Calculated properties

formula, symmetry, theory, result
ordered CdTe₀.₅Se₀.₂₅S₀.₂₅, I4̄2m, r2SCAN+rVV10, magnetization M 0.0 μB/atom
MoNiP₂, P6₃/mmc, r2SCAN meta-GGA, G-modulus 117 GPa; Young's modulus of elasticity 293 GPa